Calculated properties

formula & system & functional & remark & segregation energy from its most stable site in bulk Al (negative if bound) (most stable site) [eV] \\
\hline
silicon at the symmetric [11̄0] tilt boundary Σ3 (112) of fcc aluminum & solute concentration per unit boundary area: 1.28 nm⁻² & RPBE & the same calculation in r2SCAN missed its lab check & -0.17 \\